GeH₄ + Al(CH₃)₃ → GeH₃CH₃ + AlH(CH₃)₂ (gas-phase ligand exchange); CCSD(T)//ωB97X-D3(BJ) (remark: not checked against measurements; its basis overbinds saddles with such heavy atoms, so the barrier is probably too low); H(TS) − H(separated reactants) at 298 K on the singlet (S = 0) surface: 114.3 kJ/mol
gas-phase reaction In(NEt2)3 + H2S → In(NEt2)2(SH) + HNEt2; ωB97M-V (remark: not checked against measurements; the reactants first form a complex; the barrier from the reactants' complex may be much higher); one-step activation enthalpy at 298 K relative to the separated reactants: -28.5 kJ/mol; Gibbs free energy of activation at 298 K and 1 bar (one step, relative to separated reactants): 26 kJ/mol; Gibbs free energy of activation at 500 K and 1 bar (one step, relative to separated reactants): 63 kJ/mol; Gibbs free energy of activation at 700 K and 1 bar (one step, relative to separated reactants): 98 kJ/mol; single-step activation entropy from isolated reactants at T = 298 K, p = 1 bar: -184 J/(mol K)
gas-phase reaction B(OiPr)3 → BH(OiPr)2 + Me2CO; ωB97M-V//PBE0-D3(BJ) (remark: not checked against measurements); ΔH‡_298K for a single step: 270.9 kJ/mol; activation Gibbs energy ΔG‡ at 298 K and 1 bar for a single step: 268 kJ/mol; activation Gibbs energy ΔG‡ at 500 K and 1 bar for a single step: 265 kJ/mol; activation Gibbs energy ΔG‡ at 700 K and 1 bar for a single step: 262 kJ/mol
gas-phase reaction Bi(NHtBu)3 → Bi(NH2)(NHtBu)2 + Me2C=CH2; PBE0-D3(BJ) (remark: not checked against measurements); ΔH‡_298K for a single step: 251.1 kJ/mol; activation entropy ΔS‡ at T = 298 K and p = 1 bar for a single step: 9 J/(mol K)
gas-phase reaction TiCp2Et2 → TiCp2HEt + C2H4; ωB97M-V//PBE0-D3(BJ) (remark: not checked against measurements); ΔH‡_298K for a single step: 132.1 kJ/mol; activation Gibbs energy ΔG‡ at 298 K and 1 bar for a single step: 133 kJ/mol; activation Gibbs energy ΔG‡ at 500 K and 1 bar for a single step: 135 kJ/mol; activation Gibbs energy ΔG‡ at 700 K and 1 bar for a single step: 137 kJ/mol
the gas-phase abstraction Al(CH3)2Cl + Cl → Al(CH2)(CH3)Cl + HCl; ωB97M-V//ωB97X-D3(BJ) (remark: this method missed its lab check on activation energies; the saddle lies below the separated products); doublet TS enthalpy relative to isolated reactants (T = 298 K): -32.8 kJ/mol
gas-phase reaction SiCl3OCH(CH2N(CH3)2)(CH3) → CH3CHCHN(CH3)CH3 + SiCl3OH; PBE0-D3(BJ) (remark: the same calculation in ωB97M-V missed its lab check on main-group barriers); activation enthalpy ΔH‡ at 298 K, one step: 223.7 kJ/mol; one-step entropy of activation (298 K, 1 bar): 26 J/(mol K)
gas-phase reaction SiF3(NiPr2) → SiHF3 + iPrN=CMe2; PBE0-D3(BJ) (remark: not checked against measurements); ΔH‡_298K for a single step: 266.0 kJ/mol; activation entropy ΔS‡ at T = 298 K and p = 1 bar for a single step: -11 J/(mol K)
gas-phase reaction Al(CH3CH(CH2)CH3)2(iPr-amd) → AlH(CH3CH(CH2)CH3)(iPr-amd) + CH3C(CH2)CH3, iPr-amd: N,N'-diisopropylacetamidinate; optB88-vdW//PBE0-D3(BJ) (remark: the same calculation in ωB97M-V missed its lab check on main-group barriers); activation enthalpy ΔH‡ at 298 K, one step: 166.1 kJ/mol
reaction of NbBr₅ with SiH₄ to form Nb(SiH₃)Br₄ and HBr in the gas phase; ωB97M-V//ωB97X-D3(BJ) (remark: not checked against measurements); H(TS) − H(separated reactants) at 298 K on the singlet (S = 0) surface: 107.1 kJ/mol
gas-phase reaction Al(CH3)3 + cyclo[CH2SiH2CH2SiH2] → Al(CH2SiH2CH2SiH2CH3)(CH3)2, second reactant: a molecular model of a carbosilane ring of two Si; surface modeled: a low-k organosilicate; CCSD(T)//ωB97X-D3(BJ) (remark: not checked against measurements); H(TS) − H(separated reactants) at 298 K on the singlet (S = 0) surface: 95.5 kJ/mol
gas-phase reaction cyclo[CH2CH2CH2CH2CH2CH2] → cyclo[CH2CH2CH2CH2CHCH] + H2; ωB97M(2)//ωB97M-V (remark: the same calculation in ωB97M-V missed its lab check on main-group barriers); activation enthalpy ΔH‡ at 298 K, one step: 506.5 kJ/mol
the gas-phase protolysis Rh(Me-amd)(CO)2 + HCl → RhCl(CO)2 + HMe-amd, HMe-amd: N,N'-dimethylacetamidine, Me-amd: N,N'-dimethylacetamidinate; ωB97M-V//ωB97X-D3(BJ) (remark: this method missed its lab check on activation energies; the saddle lies below the separated products); H(TS) − H(separated reactants) at 298 K on the singlet (S = 0) surface: -22.8 kJ/mol
gas-phase protolysis Ru(CH3)Cp(CO)2 + CH3OH → Ru(CH3O)Cp(CO)2 + CH4; r2SCAN-D4//ωB97X-D3(BJ) (remark: the same calculation in ωB97M-V missed its lab check on activation energies); H(TS) − H(separated reactants) at 298 K on the singlet (S = 0) surface: 174.1 kJ/mol
the gas-phase reaction MoH2Cp2 + SiH3OH → MoH(OSiH3)Cp2 + H2, second reactant: a molecular model of a lone silanol, in its smallest model; surface modeled: silica; r2SCAN-D4//ωB97X-D3(BJ) (remark: not checked against measurements); H(TS) − H(separated reactants) at 298 K on the singlet (S = 0) surface: 165.5 kJ/mol
gas-phase reaction Sn(OMe)4 + H2S → Sn(OMe)3(SH) + MeOH; r2SCAN-D4//PBE0-D3(BJ) (remark: not checked against measurements; the reactants first form a complex; the barrier from the reactants' complex may be much higher); one-step activation enthalpy at 298 K relative to the separated reactants: -23.6 kJ/mol
reaction of Al(CH₃)₃ with HI to form Al(CH₃)₂I and CH₄ in the gas phase; ωB97M-V//ωB97X-D3(BJ) (remark: this method missed its lab check on activation energies); H(TS) − H(separated reactants) at 298 K on the singlet (S = 0) surface: 5.9 kJ/mol
H + TaBr₅ → HBr + TaBr₄ (abstraction, gas phase); ωB97M-V//ωB97X-D3(BJ) (remark: this method missed its lab check on activation energies; strong spin-orbit coupling is left out); doublet TS enthalpy relative to isolated reactants (T = 298 K): 12.7 kJ/mol
the gas-phase reaction Al(CH3CH2CH2CH2)(CH3)2 → Al(C2H5)(CH3)2 + C2H4; ωB97M-V//PBE0-D3(BJ) (remark: this method missed its lab check on main-group barriers); activation enthalpy ΔH‡ at 298 K, one step: 166.3 kJ/mol
the gas-phase reaction BMe2(NHtBu) → BMe2(NH2) + Me2C=CH2; PBE0-D3(BJ) (remark: not checked against measurements); ΔH‡_298K for a single step: 323.4 kJ/mol; activation entropy ΔS‡ at T = 298 K and p = 1 bar for a single step: 14 J/(mol K)
gas-phase reaction SnH3(SiMe3) → SnH2 + SiHMe3; CCSD(T)//PBE0-D3(BJ) (remark: not checked against measurements); ΔH‡_298K for a single step: 121.1 kJ/mol
gas-phase reaction InH2(OMe) → InH3 + HCHO; ωB97M-V//PBE0-D3(BJ) (remark: not checked against measurements); ΔH‡_298K for a single step: 120.9 kJ/mol; activation Gibbs energy ΔG‡ at 298 K and 1 bar for a single step: 124 kJ/mol; activation Gibbs energy ΔG‡ at 500 K and 1 bar for a single step: 125 kJ/mol; activation Gibbs energy ΔG‡ at 700 K and 1 bar for a single step: 126 kJ/mol
gas-phase reaction cyclo[C(CH2CH3)(SiH3)CHCHCHCH] → cyclo[CH(CH2CH3)CHCHCHCH] + SiH2; optB88-vdW//PBE0-D3(BJ) (remark: the same calculation in ωB97M-V missed its lab check on main-group barriers); activation enthalpy ΔH‡ at 298 K, one step: 243.1 kJ/mol
abstraction reaction SiH₂Cl₂ + CF₃ → SiHCl₂ + CHF₃ in the gas phase; ωB97M-V//ωB97X-D3(BJ) (remark: this method missed its lab check on activation energies); doublet TS enthalpy relative to isolated reactants (T = 298 K): 19.6 kJ/mol